When a Cu atom occupying a Hf lattice site in monoclinic hafnium oxide (space group P2_1/c, no. 14) (spin state with total moment 1 μB for defect charge 0 and 2 μB for defect charge -1, metastable form of the defect at charge -1) is calculated with HSE06 (remark: the same atoms are lower as another defect; such energies were too low in their lab check), the vertical emission energy for radiative electron capture at charge state 0 is 3.32 eV and the vertical photoionisation energy for electron release from charge state -1 is 5.56 eV.